DFT results

When a single additional Zn atom in CoSi₂ [Fm-3m] (on a Co site, having kicked out the Co atom) is calculated with RPBE (remark: not checked against measurements), the formation energy relative to the most stable Zn site in the extreme Co-rich limit, where a native defect has zero formation energy is 0.67 eV, the formation energy relative to the most stable Zn site in the extreme Si-rich limit, where a native defect has zero formation energy is 0.96 eV and the E_f − E_f,min for Zn sites at mid-range chemical potentials is 0.51 eV.